{"formula": "CsZr2As3O12", "sg": "R-3c", "xc": "r²SCAN+rVV10", "shear modulus [GPa]": 39, "Young's modulus [GPa]": 103}
{"formula": "TaMoO5", "sg": "C2/m", "xc": "r²SCAN+U", "shear modulus [GPa]": 51, "Young's modulus [GPa]": 139}
{"formula": "NaTi7V7O28S", "sg": "P1", "xc": "r²SCAN+U", "shear modulus [GPa]": 42, "Young's modulus [GPa]": 112}
{"formula": "ReUB4", "sg": "P-6m2", "xc": "DFT-r2SCAN", "shear modulus [GPa]": 153, "Young's modulus [GPa]": 376}
{"formula": "AlLu3O6", "sg": "Cmc2_1", "xc": "DFT-r2SCAN", "shear modulus [GPa]": 77, "Young's modulus [GPa]": 200}
{"formula": "Sn3Zr2Sc3", "sg": "P6_3/mcm", "xc": "DFT-r2SCAN", "shear modulus [GPa]": 54, "Young's modulus [GPa]": 135}
{"formula": "Hf2BO8P", "sg": "I-4", "xc": "DFT-r2SCAN", "shear modulus [GPa]": 122, "Young's modulus [GPa]": 318}
{"formula": "Ir2Nd2BaH12Te", "sg": "C2/m", "xc": "DFT-r2SCAN", "shear modulus [GPa]": 34, "Young's modulus [GPa]": 83}
{"formula": "ordered Cd0.5Zn1.5SbN3", "sg": "P2_1", "xc": "r²SCAN+rVV10", "shear modulus [GPa]": 61, "Young's modulus [GPa]": 160}
{"formula": "ReNbO6", "sg": "P-1", "xc": "r²SCAN+rVV10", "shear modulus [GPa]": 54, "Young's modulus [GPa]": 127}
{"formula": "Li5CuO4", "sg": "C2/m", "xc": "DFT-r2SCAN", "shear modulus [GPa]": 48, "Young's modulus [GPa]": 122}
{"formula": "SrH2Te2O8", "sg": "C2/c", "xc": "DFT-r2SCAN", "shear modulus [GPa]": 19, "Young's modulus [GPa]": 50}
{"formula": "NiMgLa4", "sg": "F-43m", "xc": "DFT-r2SCAN", "shear modulus [GPa]": 15, "Young's modulus [GPa]": 40}
{"formula": "Al8Ag71Ni", "sg": "Pm", "xc": "DFT-r2SCAN", "shear modulus [GPa]": 30, "Young's modulus [GPa]": 82}
{"formula": "Co2VTi3O", "sg": "Fd-3m", "xc": "DFT-PBEsol", "shear modulus [GPa]": 99, "Young's modulus [GPa]": 257}
{"formula": "Cr6ScTe8", "sg": "P-3m1", "xc": "r²SCAN+rVV10", "shear modulus [GPa]": 29, "Young's modulus [GPa]": 76}